First-principles data

| Formula | Space group | System | Theory | Remark | Result |
|---|---|---|---|---|---|
| theta-aluminum(III) oxide | - | oxygen–aluminum divacancy, minimum-energy configuration at every charge state | HSE06 | the supercell may bias an open shell's anisotropy; not checked against measurements | formation energy change ΔE_form of the defect in charge state 0 for a -1.5% hydrostatic change in cell volume -72 meV; formation energy change ΔE_form of the defect in charge state 0 for a +1.5% hydrostatic change in cell volume 54 meV; ΔE_form (-2% biaxial strain, (001) plane, q = 0) -336 meV; ΔE_form (+2% biaxial strain, (001) plane, q = 0) 279 meV; formation energy change ΔE_form of the defect in charge state 0 (uniaxial stress ∥ [100], -1% strain) -40 meV; formation energy change ΔE_form of the defect in charge state 0 (uniaxial stress ∥ [100], +1% strain) 42 meV |
| aqueous etch step in which HF and H3O⁺ together break the Si-O bond of the Ga-silicate cluster Si(OH)3-OGa(OH)2(H2O) | - | 3 more waters included explicitly, 1 mol dm⁻³ etchant with its components already associated, proceeds associatively, not by the lowest path found | LC-ωPBE-D3(BJ)/SMD//B3LYP-D4 | this method missed its lab check; the metal has fewer neighbors than in many solids, so may react far more easily than its film; the metal may hold too few waters; forms with a further bridge, which can be much lower, were left out | Gibbs energy of activation at 25 °C taken as the largest increase from the reactants or any preceding minimum 54.5 kJ/mol |
| amorphous TiO2 film surface with an areal OH density of 4.1/nm² | - | reaction O-H* + HfCl4 → O-HfCl3* + HCl at a full inhibitor layer of pyridine (bound by pyridine + H* → C5H6N*; 1.4 per nm²), surface cell area 1.46 nm² | r2SCAN+rVV10 | not checked against measurements; includes a rearrangement of the surface; one patch of a glass that a learned potential made; the reference layer relaxed to a lower form | energy of the separated products relative to the separated reactants -0.50 eV |
| MoCl4 + H → MoCl3 + HCl reaction with all species adsorbed on Mo(110) | - | - | optB88-vdW//rev-vdW-DF2 | this method puts whole depositions too far uphill | energy change of the surface reaction, each species adsorbed on its own 2.70 eV |
| Ru (0001), bare | - | dichlorobis(cyclopentadienyl)hafnium adsorbed, surface cell area 1.01 nm² | r2SCAN+rVV10 | - | adsorption energy for molecular (undissociated) adsorption, negative if favourable -2.12 eV |
| TiN (titanium(III) nitride) | Fm-3m | (112)-oriented surface, N-terminated (111) vicinal, no reconstruction, 2nd-lowest-energy step termination at mid-range μ in PBEsol, lowest CN = 3 (Ti), N step excess of −1.3 atoms per period over bulk and terrace contributions | r2SCAN+rVV10 on rescaled PBEsol geometries | not checked against measurements; a single point with large forces left, so relaxing it would change the energy; run without spin, though a magnetic state lies lower | surface formation energy (chemical potentials midway between the pure elements' limits) 3.32 J/m^2 |
| non-plasma ALD of iridium on (211)-oriented iridium with N2H4 dosed after each (MeCp)Ir(CHD) pulse | - | doses: 10 Pa for 2 s then 100 Pa for 10 s, with 5 s purges, chd: 1,3-cyclohexadiene | a mean-field microkinetic model on RPBE//rev-vdW-DF2 (worse than guessing on published processes) | this model missed its lab check; every site acts as a step edge in the model; the precursor already loosens a ligand as it lands; the model has no sink for the precursor's carbon, so any that stays limits growth; self-limited growth, with solid C favoured | net areal density of Ir atoms added per cycle at 200 °C 0.31 atoms/nm² |
| gas-phase reaction [InCl2(OMe)]2 → 2 InCl2(OMe) | - | - | ωB97M(2)//PBE0-D3(BJ) | not checked against measurements | reaction enthalpy for dissociation at 298 K 241.9 kJ/mol |
| carbon at the coincidence-lattice interface between Ir(111) and the N-terminated (000-1) face of wurtzite-structure AlN | - | A = 0.77 nm² per solute, coincidence lattice of 4:3 surface meshes, azimuthal rotation 30°, AlN strained by 1% and 1% | r2SCAN | not checked against measurements; an idealized interface, with no sites tried inside the AlN; includes a transfer of charge that parted faces wouldn't have | E_FS^seg, bulk Ir interstitial site to AlN fracture surface (negative if bound) -3.49 eV |
| hydroxylated monoclinic ZrO2(-111), with 4.5 bridging OH per nm² | - | band of the bend of OH bonded to two Zr (the highest in wavenumber of 4 such; one mode per cell) at the reacting site after the step O-H* + MoO2Cl2 → O-MoO2Cl* + HCl, 1.3 nm² cell | rev-vdW-DF2 | not checked against measurements; the product may have lower forms | surface-normal component of the infrared intensity per cell 0.0 km/mol |
| freestanding (101)-oriented tetragonal HfO2 (P42/nmc) thin film with a thickness of 6 cation layers | - | indexed on a 3.6 × 3.6 × 5.2 Å cell, bare, doped with 1 La for Hf and 1 F for O per 45 Å² cell, dopants in the middle layers | r2SCAN+rVV10 | not checked against measurements; the doped film is only metastable | site-averaged lanthanum effective coordination number 7.8; average bond length around lanthanum 2.426 Å; average net Bader charge per La atom 2.15 e; mean number of cations bound to F 3; average bond length around fluorine 2.250 Å; average net Bader charge per F atom -0.80 e |
| Hf0.25Zr0.75O2:Ce (Pca2₁, Ce on 3.12% of cation sites) | - | cell relaxed to zero stress, single Zr24Hf7CeO64 SQS, all units switched together via the tetragonal structure | r2SCAN+rVV10 | - | mean anion displacement between the two polarization states, relative to the cations 0.568 Å; effective charge per anion over the polarization reversal path -1.96 e |